Simulation summary

Task: estimate the DFT (r2SCAN) result for Y5CN4 in No. 166.
Answer: elastic stiffness c33 318.1 GPa, elastic stiffness c44 112.6 GPa, Poisson's ratio (Voigt–Reuss–Hill average) 0.222, polycrystalline longitudinal sound velocity 7.346 km s⁻¹, isotropic aggregate V_S 4.391 km s⁻¹ and Θ_D (elastic) 586.2 K

Q: What does TPSS give for Hf2TiVO8 in No. 44 (remark: doubtful: it includes the strain energy of another functional's geometry)?
A: The E_form is -3.08 eV per atom.

Task: estimate the hybrid DFT (HSE06) result for the (0 0 1) face of YPt4Ge in No. 51 (6.8 Å film) (remark: doubtful: it includes the strain energy of another functional's geometry).
Answer: surface energy 1.02 J m⁻²

Q: What does DFT (PBEsol) give for lithium replacing magnesium in MgAuAg3 in No. 15 (1 in 6)?
A: The electronic DOS in a window of about ±0.4 eV centered on the Fermi energy is 0.264 states/eV per atom.

Task: estimate the DFT (r2SCAN) result for Zr2Ti3RuN6 in No. 12.
Answer: minimum nearest-neighbour distance 2.050 Å

Q: What does DFT (r2SCAN) give for a neutral Cr vacancy in BiCrF6 in R-3 (32-atom cell)?
A: The net spin magnetisation per cell is 6 μB and the largest on-site spin moment is 2.505 μB.

Task: estimate the optB88-vdW result for neutral antisite titanium on the ruthenium sublattice (next to 4 Al, 1 Nb and 3 Ti) in Ti2NbRu6Al3 in No. 12 (24-atom cell, from the pure elements) (remark: doubtful: it includes the strain energy of another functional's geometry).
Answer: ΔE_f 0.94 eV

Task: estimate the rMS-RPBEl result for neutral hydrogen in an interstitial position in ScPt12Sn3 in No. 123 (32-atom cell, from the pure elements) (remark: doubtful: it includes the strain energy of another functional's geometry).
Answer: ΔE_f 0.67 eV

Q: What does DFT (r2SCAN) give for a neutral carbon vacancy in Nb4V2CN5 in No. 156 (48-atom cell)?
A: The average outward relaxation of the first-neighbor shell around the defect is 0.015 Å and the largest host-atom relaxation distance is 0.021 Å.

Q: What does HISS give for CsBr2F in No. 123 (remark: doubtful)?
A: The m_h* (harmonic average over directions) is 2.052 m0.

Q: What does PET-OMat-S (machine-learned potential) give for iodine replacing selenium in Co3Sn2Se2 in No. 166 (1 in 8)?
A: The ΔE_sub is 1.61 eV.

Q: What does hybrid DFT (HSE06) give for Zr4NbN4 in I4/m?
A: The electronic DOS in a window of about ±0.4 eV centered on the Fermi energy is 0.261 states/eV per atom.

Task: estimate the DFT-LDA result for Re substituting for In in zinc-blende InP in F-43m (1 in 16).
Answer: ΔE_sub 2.23 eV

Q: What does DFT (r2SCAN) give for Zr2Pd9Cu in No. 123?
A: The lattice constant a is 3.977 Å and the cell length c is 11.72 Å.

Task: estimate the r2SCAN+rVV10 result for a nanosheet of ScOCl in No. 59 (1 layer) (remark: doubtful).
Answer: m_h* (harmonic average over directions) 1.858 m0

Task: estimate the WC result for the (1 0 1) face of alpha-TeO2 in No. 92 (8.1 Å film).
Answer: electron affinity (EA) 3.50 eV

Task: estimate the DFT (r2SCAN) result for the (110) surface of Zr5Zn in P4/mmm (4.5 Å film).
Answer: average distance from each atom to its closest neighbor 2.894 Å, extent of the slab's atomic coordinates along the surface normal 2.120 Å and minimum nearest-neighbour distance 2.803 Å

Q: What does DFT (r2SCAN) give for the (11-20) face of La2AsSb in No. 194 (6.6 Å film)?
A: The electron affinity (EA) is 3.33 eV.

Task: estimate the DFT-LDA result for the (11-20) face of AlGeO3 in No. 162 (7.3 Å film).
Answer: IP 7.53 eV

Task: estimate the OFR2 result for neutral antisite silicon on the cobalt sublattice in Sr2RuCoSi2 in No. 115 (24-atom cell).
Answer: electronic DOS in a window of about ±0.4 eV centered on the Fermi energy 0.644 states/eV per atom

Task: estimate the DFT (r2SCAN) result for gallium replacing cadmium in double perovskite Ba2CdWO6 (1 in 4).
Answer: net spin magnetisation per cell 1 μB and largest on-site spin moment 0.170 μB

Task: estimate the r2SCAN+SOC result for silver replacing indium in Mg7In in No. 12 (1 in 4) (remark: doubtful: it includes the strain energy of another functional's geometry).
Answer: ΔE_sub 0.24 eV

Q: What does rev-vdW-DF2 give for a sheet of Mg2SeI2 in R-3m (1 layer)?
A: The E_form is -1.30 eV per atom.

Task: estimate the hybrid DFT (HSE06) result for Y4GeBiSe2 in No. 10.
Answer: electronic DOS in a window of about ±0.4 eV centered on the Fermi energy 0.239 states/eV per atom

Task: estimate the hybrid DFT (HSE06) result for Hf3Co2Si2Ge in No. 36.
Answer: theoretical bandgap 0.00 eV

Q: What does DFT (r2SCAN) give for TiMnCu4Ga2 in No. 123?
A: The electronic DOS in a window of about ±0.4 eV centered on the Fermi energy is 0.343 states/eV per atom, the spin polarisation in the vicinity of the Fermi level is 11.27 % and the largest on-site spin moment is 3.925 μB.

Task: estimate the DFT (PBEsol) result for AcLaS4 in No. 8.
Answer: isotropic aggregate V_S 2.148 km s⁻¹ and Θ_D (elastic) 242.2 K

Task: estimate the hybrid DFT (HSE06) result for a neutral Si-on-As antisite in SrRh6SiAs3 in P-6m2 (33-atom cell, from the pure elements) (remark: doubtful: it includes the strain energy of another functional's geometry).
Answer: ΔE_f -0.43 eV

Task: estimate the SOGGA11 result for antimony replacing iridium in Nb3Ir in No. 223 (12.5% Sb).
Answer: electronic DOS in a window of about ±0.4 eV centered on the Fermi energy 0.792 states/eV per atom

Task: estimate the PBEsol+DMFT result for selenium replacing iodine in Mo3S3I in No. 148 (1 in 4).
Answer: highest long-lived on-site d-electron moment in the paramagnetic (PM) phase 0.153 μB and highest instantaneous on-site magnetic moment of the d electrons 1.741 μB

Task: estimate the PET-OMAD-S (machine-learned potential) result for a neutral copper vacancy (site 5 of 5) in SrMgCu10 in No. 47 (24-atom cell, from the pure elements).
Answer: ΔE_f 1.13 eV

Q: What does WC give for the (1 1 0) face of Ni3CuAl2 in No. 123 (8.2 Å film) (remark: doubtful: it includes the strain energy of another functional's geometry)?
A: The surface energy is 1.79 J m⁻².